[vdW-DF2] NiPtAl2 [P4/mmm]: E_form = -0.74 eV atom⁻¹
[optB88-vdW] intermetallic ScIr2Hf [No. 225]: E_form = -1.07 eV atom⁻¹
[AM05] hafnium zirconium niobium oxide HfZr2NbO8 [No. 139] (remark: doubtful: it includes the strain energy of another functional's geometry): E_form = -3.20 eV atom⁻¹
[HSE06] intermetallic Sc3Ag2Cu [No. 164]: E_form = -0.27 eV atom⁻¹
[PET-OMat-S (machine-learned potential)] Cd2PbSiAs4 [I-42m]: E_form = -0.03 eV atom⁻¹
[PBEsol] intermetallic Sc3Ru2Zn4 [No. 12]: E_form = -0.33 eV atom⁻¹
[PBEsol] magnesium mercury selenide MgHgSe2 [No. 160]: E_form = -0.70 eV atom⁻¹
[r2SCAN+rVV10] intermetallic YCo2Al2 [No. 139] (remark: doubtful: it includes the strain energy of another functional's geometry): E_form = -0.34 eV atom⁻¹
[r2SCAN] EuNi4Sb2 [R-3m]: E_form = -0.40 eV atom⁻¹
[SevenNet-0 (machine-learned potential)] Zn2TiSe4 [I-42m]: E_form = -0.80 eV atom⁻¹
[HSE06] WMo3S2Se6 [P3m1] (remark: doubtful: it includes the strain energy of another functional's geometry): E_form = -0.75 eV atom⁻¹
[r2SCAN] zirconium iridium selenide Zr6IrSe2 [No. 189]: E_form = -0.92 eV atom⁻¹
[HSE06] InCu2Sb [P21/m] (remark: doubtful: it includes the strain energy of another functional's geometry): E_form = 0.00 eV atom⁻¹
[vdW-DF-cx] PdNiAuIn [Pmmm]: E_form = -0.22 eV atom⁻¹
[SevenNet-l3i5 (machine-learned potential)] VHf3S7Se [P3m1] (remark: doubtful: it includes the strain energy of another functional's geometry): E_form = -1.31 eV atom⁻¹
[OFR2] intermetallic ZrPt8 [No. 139] (remark: doubtful: it includes the strain energy of another functional's geometry): E_form = -0.52 eV atom⁻¹